DFT results

Within r2SCAN, NbPtGe (Pnma) is found to have a root mean square Fermi velocity of 2.85 10⁵ m/s and an ωp,max/ωp,min of 1.10.
LaTaO4 (Cmc21) (start: r²SCAN) was studied in G0W0 from r2SCAN, where its smallest direct energy gap from single-shot GW with r²SCAN orbitals and eigenvalues equals 5.58 eV and its direct QP gap minus fundamental QP gap (G_0W_0 from r2SCAN) equals 0.22 eV.
Within HSE06, BiMgO(BO3) (Pnma) is found to have a calculated minimum direct band gap of 4.07 eV and a calculated electronic band gap Eg with SOC included of 3.54 eV.
BaAlSiH (P3m1) was studied in r2SCAN, where its D_calc equals 3.79 g/cc, its energy above the convex hull of competing phases equals -75 meV atom⁻¹ and its cohesive energy per atom equals 3.70 eV/atom.